{"compound": "orthorhombic MgScTiCSn", "space_group": "Pmmm, #47", "method": "RPA@r2SCAN", "energy of mixing from MgSc2CSn and MgTi2CSn in the P4/mmm structure [meV/atom]": 18.02}